Calculated properties

Crystal	Space group	Case	Theory	D(E) averaged from about 0.4 eV below to about 0.4 eV above EF [states/eV per atom]
tetragonal Nb₂HfCN₂	I4/mmm	-	DFT-LDA	0.424
orthorhombic Ti₆AlInC₂	Pmma	2 + 2 superlattice	GGA-PBE	0.672